Simulation summary

initially bare Si0.5Ge0.5(100), with buckled dimers (p(2×2)), after adsorbing 6.5 F per nm², removal of one surface atom as SiF3(g), lateral cell area of 1.23 nm² by RPBE//r²SCAN+rVV10 (remark: not checked against measurements; a rebuilt layer, which a real surface needn't reach; an upper bound; one random arrangement of the alloy) -> removal energy at the easiest site found, with any ligands taken from the surface 2.44 eV
removal of CF$_{3}$ from gaseous CF$_{3}$CH$_{2}$CF$_{3}$ to leave CF$_{3}$CH$_{2}$, parent molecule: 1,1,1,3,3,3-hexafluoropropane by CCSD(T)//ωB97X-D3(BJ) (remark: not checked against measurements) -> bond dissociation energy at 0 K 4.22 eV
nitrogen-doped Hf$_{0.5}$Zr$_{0.5}$O$_{2}$, monoclinic P21/c polymorph, 6.25% anion-site substitution, 3.12% of O sites vacant as compensation, stress-free, Hf$_{16}$Zr$_{16}$O$_{58}$N$_{4}$ SQS supercell, one configuration by r²SCAN+rVV10 -> average effective coordination number of Hf 6.6, average first-shell bond length of Hf 2.131 Å, average effective coordination number of Zr 6.5, average first-shell bond length of Zr 2.137 Å, average effective coordination number of O 3.4, average first-shell bond length of O 2.134 Å
ScAl7N8 (Cm), Si on Al's site, an ordered alloy, on the 4b site with 4 N neighbours at a mean 1.89 Å, in the growth that favours it most, with chemical potentials relative to the elements of 0 eV for Si and -1.02 eV for Al by r²SCAN with HSE06 band edges (remark: the host itself is unstable; the chemical potentials are unsure; not checked against measurements) -> defect formation energy ΔH$_{D}$,q (q = +1, E$_{F}$ = E$_{V}$) -3.25 eV, defect formation energy ΔH$_{D}$,q (q = -1, E$_{F}$ = E$_{V}$) 7.22 eV, defect formation energy ΔH$_{D}$,q (q = -2, E$_{F}$ = E$_{V}$) 12.92 eV, ΔH$_{f}$ (E$_{F}$ = E$_{VBM}$ + E$_{g}$/2) -0.58 eV
elemental rhodium (Fm$\bar{3}$m), substitutional Zn on the Rh site at the 1/2⟨110⟩ 60° dislocation, 1/2⟨110⟩(111) slip system, dislocation line along ⟨110⟩, one defect every 8.0 Å along the dislocation by RPBE on PBEsol geometries (remark: the same calculation in r2SCAN missed its lab check in other metals) -> defect–dislocation interaction energy, with attraction counted as positive 0.24 eV
hydroxylated monoclinic HfO2(-111), with 2.3 terminal OH and 2.3 bridging OH per nm², C atom (in C2H5Zn; bonded to 3 H and C) of the adsorbed product of the step O-H* + ZnEt2 → O-ZnEt* + C2H6, coverage 0.76 per nm² by r²SCAN+rVV10 (remark: the product may have lower forms) -> length of the shortest carbon–hydrogen bond 1.09 Å, max. C-H bond distance 1.10 Å, bonded C–C distance 1.54 Å, height z (z = 0 at the top heavy atom of the adsorbate-free surface) 1.5 Å
hexagonal lanthanum sesquioxide (P$\bar{3}$m1), lanthanum-site zinc (ZnLa) by DD-RSH-CAM -> nearest-neighbour Zn–O distance, charge state +1 1.96 Å, off-center displacement of Zn (charge state +1) 0.53 Å, nearest-neighbour Zn–O distance, charge state -1 1.99 Å, off-center displacement of Zn (charge state -1) 0.72 Å, nearest-neighbour Zn–O distance, charge state -3 2.62 Å, off-center displacement of Zn (charge state -3) 0.35 Å
isolated Sb⁰–Sb⁰ atom pair, lowest-lying state found, central collision (b = 0), energy in the centre-of-mass frame by scalar-relativistic Hartree-Fock (remark: not checked against measurements) -> minimum internuclear distance at a collision energy of 1000 eV 0.740 Å, minimum internuclear distance at a collision energy of 3000 eV 0.532 Å
surface reaction SiFI3* → SiFI2* + I* on the Si-terminated MnP-type RhSi(011) surface (axes b < a < c) by rev-vdW-DF2 (remark: this method missed its lab check; no saddle, as the path falls straight to the products; the top lies below the separated reactants or products) -> E$_{max}$(proposed path) − E(adsorbed reactant) -0.07 eV, apparent barrier along the proposed path, referenced to the gas-phase reactant -0.95 eV
the reaction Ni(iPr-amd)2* + H* → Ni(iPr-amd)* + HiPr-amd* on Ni/Si-terminated NiSi(111), HiPr-amd: N,N'-diisopropylacetamidine, iPr-amd: N,N'-diisopropylacetamidinate by r²SCAN+rVV10//rev-vdW-DF2 (remark: the same calculation in rev-vdW-DF2 missed its lab check; the path may rise further; the barrier may be far too high, as the path may not begin at the reactant's lowest pose; only an estimate, as no saddle converged) -> ΔE‡ from the separately adsorbed reactants 1.72 eV
α-quartz silicon(IV) oxide, native oxygen interstitial adjacent to silicon-site carbon (O$_{i}$–C$_{Si}$), charge -1, spin 1/2, about C1 symmetry, nucleus: O with 1 Si at 1.64 Å, part of the defect and with the most spin by DD-PBE0 on HSE06 geometries (remark: this charge is never the stable one) -> ¹⁷O hyperfine coupling (A$_{xx}$ + A$_{yy}$ + A$_{zz}$)/3 -56.9 MHz, ¹⁷O axial hyperfine parameter b with A∥ = a + 2b -134 MHz, quadrupolar coupling constant χ of oxygen-17 -13.3 MHz, ∫(ρ↑ − ρ↓) dV over the atom's Voronoi cell 0.868 electrons
gas-phase reaction Al(CH3CH(CH2)CH3)Cl2 → AlHCl2 + CH3C(CH2)CH3 by transition-state theory on CCSD(T)//PBE0-D3(BJ) with Lindemann falloff (remark: the same calculation in ωB97M-V missed its lab check on main-group rates) -> base-10 logarithm of the reaction rate constant in s⁻¹ at 300 °C in N$_{2}$ at 100 Pa 0.7
clean W(110) surface, reaction Hhfac → C5HF6O2* + H* (by C-H scission; Hhfac = hexafluoroacetylacetone (enol)), 1.13 nm² surface unit cell, gas-phase pressure of 10 Pa by transition-state theory on r²SCAN+rVV10 (remark: this method missed its lab check on sticking probabilities; with estimated vibrations) -> log10 of the prefactor of the reaction from the adsorbed state in s⁻¹ at 250 °C 13.8, log10 of the rate constant from the adsorbed state in s⁻¹ at 250 °C 3.3
amorphous oxide of In and Zn in the atomic ratio 1:3, Zn atom (bonded to 4 O; 3.46 Å from the defect) at an O vacancy holding two H (charge +2; as one H on metal and a hydroxyl; the missing O was bonded to 2 In and 2 Zn; nearest metals Zn at 1.8 Å, Zn at 2.3 Å, In at 2.5 Å, In at 2.6 Å and Zn at 2.8 Å) by HSE06 on r²SCAN geometries (remark: such values missed their lab check; a learned potential made the glass) -> ⁶⁷Zn quadrupolar coupling constant C_Q 18.9 MHz
wurtzite AlN with 12.5% Ga and 12.5% Lu on the cation sublattice, stress-free, Al$_{36}$Ga$_{6}$Lu$_{6}$N$_{48}$ SQS supercell, one configuration by r²SCAN+rVV10 -> average effective coordination number of Al 4.0, average first-shell bond length of Al 1.901 Å, average effective coordination number of Lu 4.0, average first-shell bond length of Lu 2.133 Å, average effective coordination number of Ga 4.0, average first-shell bond length of Ga 1.962 Å
GeSi$_{3}$ (P$\bar{4}$m2), germanium-site sulfur (SGe), chemically ordered alloy by DD-RSH-CAM (remark: a less sure level; a charge may not be stable; this method missed its lab check) -> charge-state transition level (2+/+) referenced to the VBM 0.34 eV, charge-state transition level (2+/+) under the CBM 0.55 eV